First-principles data

With r2SCAN+rVV10, we obtain for niobium dioxide (No. 65) an energy of formation of -2.80 eV/atom. Measurements on NbO2 (I41/a) find a formation enthalpy of -796.2 kJ/mol (298 K).